monoclinic HfO₂ in P2₁/c, substitutional P on the Hf site (P_Hf), overall spin moment 0 μB when the defect charge is +1, 1 μB when it is 0, metastable arrangement when it is +1 by DD-r2SCAN (remark: one charge is never the lowest (negative U); the carrier changes its orbital on the way; one vibration describes it poorly; from an extrapolated curve; such barriers missed their lab check, and real ones can be far lower) → electron capture barrier Eb (classical, CCD, initial charge state q = +1) 0.13 eV, Marcus barrier height for electron trapping at the defect with charge +1 0.01 eV
β-Ga₂O₃, substitutional Mn on the Ga site (Mn_Ga), Ga site surrounded by 6 O atoms averaging 2.00 Å away, m_tot(q = +1) = 3 μB, m_tot(q = 0) = 4 μB by DD-r2SCAN (remark: the host also self-traps holes; such barriers missed their lab check, and real ones can be far lower) → Eb,p (classical, CC diagram, q = 0 before capture) 0.38 eV, ΔEb for h⁺ capture (Marcus), initial charge state 0 0.25 eV
Ga1 N1, substitutional Ag on the Ga site (Ag_Ga), overall spin moment 1 μB when the defect charge is -1, 0 μB when it is -2, metastable arrangement when it is -1 by HSE06 (remark: the carrier changes its orbital on the way; from an extrapolated curve; such barriers missed their lab check, and real ones can be far lower) → Eb,p (classical, CC diagram, q = -2 before capture) 1.11 eV
low quartz (SiO₂), substitutional Ir on the Si site (Ir_Si), M_tot = 1 μ_B at q = +2, M_tot = 0 μ_B at q = +1 by HISS (remark: the carrier changes its orbital on the way; such barriers missed their lab check, and real ones can be far lower) → Eb,p (classical, CC diagram, q = +1 before capture) 0.14 eV, ΔEb for h⁺ capture (Marcus), initial charge state +1 0.12 eV
beta-Si3N4 in P63/m, Pt on Si's site, net spin 0 μB at charge 0 and 1 μB at charge -1 by DD-r2SCAN (remark: a lower electronic state was found; such barriers missed their lab check, and real ones can be far lower) → Eb,p (classical, CC diagram, q = -1 before capture) 1.67 eV, ΔEb for h⁺ capture (Marcus), initial charge state -1 0.78 eV
InGaZnO4 in P2/m, S on O's site, with its cations ordered, on the O site with 1 Ga + 3 In neighbours at a mean 2.15 Å, net spin 0 μB at charge +6 and 1 μB at charge +5, in a metastable form at charge +6 by HSE06 (remark: it has rearranged away from the named sites; the same atoms are lower as another defect; one charge is never the lowest (negative U); an unsure charge correction; the carrier changes its orbital on the way; such barriers missed their lab check, and real ones can be far lower) → Eb,p (classical, CC diagram, q = +5 before capture) 0.12 eV
Si, Ga–C complex (Ga_Si–Cᵢ), overall spin moment 1 μB when the defect charge is 0, 0 μB when it is -1, metastable arrangement when it is -1 by HSE06 (remark: such barriers missed their lab check, and real ones can be far lower) → electron capture barrier Eb (classical, CCD, initial charge state q = 0) 0.00 eV, Marcus barrier height for electron trapping at the defect with charge 0 0.00 eV
4H-SiC, native Si interstitial (Siᵢ), M_tot = 1 μ_B at q = +1, M_tot = 0 μ_B at q = 0 by DD-r2SCAN (remark: a lower state was found; one charge is never the lowest (negative U); such barriers missed their lab check, and real ones can be far lower) → electron capture barrier Eb (classical, CCD, initial charge state q = +1) 0.96 eV, Marcus barrier height for electron trapping at the defect with charge +1 0.67 eV, ΔEb for h⁺ capture (Marcus), initial charge state 0 1.43 eV
monoclinic ZrO2 in P21/c, Te on O's site, on the O site with 4 Zr neighbours at a mean 2.21 Å, net spin 1 μB at charge +5 and 0 μB at charge +4, in a metastable form at charge +4 by HISS (remark: it has rearranged away from the named sites; one charge is never the lowest (negative U); an unsure charge correction; the host also self-traps holes; such barriers missed their lab check, and real ones can be far lower) → Eb,p (classical, CC diagram, q = +4 before capture) 0.22 eV, ΔEb for h⁺ capture (Marcus), initial charge state +4 0.14 eV